Calculated properties

- amorphous In-Ga-Zn oxide (In:Ga:Zn = 4:1:1), In atom (bonded to 6 O; 3.52 Å from the defect) at interstitial H (charge +1; as a hydroxyl; nearest metals Zn at 2.4 Å, Zn at 2.5 Å, In at 2.6 Å, Ga at 2.6 Å and Ga at 2.8 Å): r²SCAN (remark: such values missed their lab check, which had only other elements; a learned potential made the glass) ¹¹⁵In NMR quadrupolar coupling parameter C_Q -101 MHz, electric-field-gradient (EFG) asymmetry η 0.27
- SiH3SiH2SiH2(ads) on NiSi2(111) (Si-term., 5.2 CH2CHCH2/nm² preadsorbed), in-plane cell area 1.15 nm²: r2SCAN+rVV10//rev-vdW-DF2 (remark: the same calculation in rev-vdW-DF2 missed its lab check on clean surfaces; the surface itself rearranges; the layer has a lower arrangement that the search missed; the search may have missed a lower arrangement of the layer) formation energy ΔE_f with respect to gaseous SiH4 and H2 0.00 eV
- hydroxyl-covered monoclinic HfO2(001) with 7.6 bridged OH groups per nm², band of the bend of OH bonded to two Hf (mixed with the bend of OH bonded to three Hf; the 4th highest in wavenumber of 4 such; one mode per cell) at the reacting site after the step O-H* + HfCl4 → O-HfCl3* + HCl, in-plane cell area of 1.1 nm²: r2SCAN+rVV10 (remark: the product may have lower forms; less sure, as it couples to atoms that were held) proportion of the band due to the named motion 45 %
- CH2CH(CH)O* fragmentation step giving CH2CHO* + CH* on an Pt(111) slab: rev-vdW-DF2 breaking C–C bond length in the transition state 1.87 Å, absolute value of the transition-state imaginary frequency, frozen slab 588 1/cm, total net Bader charge of the adsorbed species in the TS geometry -0.38 e, ZPE difference between transition state and initial state -0.08 eV
- reactant complex of the gas-phase ligand exchange Rh(acac)(cod) + AlCl3 → Rh(cod)Cl + Al(acac)Cl2, singlet; acac: acetylacetonate, cod: 1,5-cyclooctadiene: PBE0-D3(BJ)//ωB97X-D3(BJ) (remark: not checked against measurements) ΔH_298 with respect to the isolated reactants -144.8 kJ mol⁻¹
- WO2(C2HO4)(C2O4)(OH)²⁻ ion in water solution, octahedral, singlet, ligand bound by 3 carboxyl O, protonated at carboxyl O; ligand, in any protonation state: oxalate: B3LYP-D4/C-PCM with 12 explicit outer waters average W–O(carboxyl) bond length 2.169 Å, W–oxo bond length (avg.) 1.744 Å, mean W–O(hydroxido) bond length 1.916 Å, number of hydrogen bonds donated to outer-sphere water molecules 0.00, number of hydrogen bonds donated to the solute by outer-shell water molecules 10
- Si on Hf's site near the interface of HfO2 on Si(001), 3.5 Å into the amorphous HfO2 from interface 1, the upper (001) face of Si against HfO2, at a site bonded to 8 O: HISS (remark: one site in one model; shallow levels aren't counted) single stable charge state over the full range of E_F in the Si gap 0.00 e
- BN in F-43m, complex of a N vacancy and substitutional Be on the B site (VN–BeB), spin-1/2 defect with charge +1 in a roughly C_3v configuration: PBEsol on HSE06 geometries total net spin on boron atoms 0.67 electrons, total net spin on beryllium atoms 0.11 electrons, total net spin on nitrogen atoms 0.22 electrons
- H interstitial in amorphous In-Si-O (In:Si = 5:1): HISS (remark: a learned potential made the glass; not checked against measurements; some of its traps are shallow in r2SCAN, and may ionise in a larger cell) σ of ε(+1/-1) over sites 0.19 eV, standard deviation among sites of the charge-state transition level (+1/-1), after any energetically downhill hop in either charge state 0.18 eV
- bixbyite In2O3 in Ia-3, Re on In's site, on the In site with 6 O neighbours at a mean 2.18 Å, net spin 2 μB at charge +2 and 3 μB at charge +1, in a metastable form at charge +2: DD-r2SCAN transition level ε(+2/+1) measured from the VBM 2.11 eV, transition level ε(+2/+1) measured down from the CBM 1.41 eV
- the aqueous cleavage of the Si-O bond of Si(OSiH3)2(OH)-OH (a cluster model of SiO2) by water, 3 further explicit waters, in pure water, associative path: ωB97M-V/SMD//B3LYP-D4 (remark: this method missed its lab check; in ωB97M-V/SMD it lies below a neighboring minimum, so is no barrier from that side) ΔG‡ of TS2 (2 H transfers) measured from the separated reactants at 25 °C 87.5 kJ mol⁻¹, TS3 free energy referenced to the free reactants (H transfer, 25 °C) 78.2 kJ mol⁻¹, relative Gibbs energy of TS4 (Si-O bond breaking, 25 °C, separated reactants set to zero) 49.3 kJ mol⁻¹
- hydroxyl-covered wurtzite-type ZnO(0001) bearing 5.6 bridge-bonded OH groups per square nanometer, surface O atom (bonded to 2 Zn, and to Al of the adsorbate; 0.2 Å above the adsorbate-free surface's top heavy atom) beside the adsorbed product of the step O-H* + AlMe2(OiPr) → O-AlMe(OiPr)* + CH4, adsorbed at an areal density of 0.92/nm²: r2SCAN on r2SCAN+rVV10 geometries (remark: the slab has an unscreened polarization field; the product may have lower forms) Bader effective charge of oxygen in the ground state -1.45 e, net Bader charge of the core-ionized oxygen atom, core-hole charge included -0.86 e